DFT results

[GGA-PBEsol] monoclinic neodymium dioxide(010) surface (space group C2/m), 4.0 Å thick: magnetic moment = 1.0 μB per atom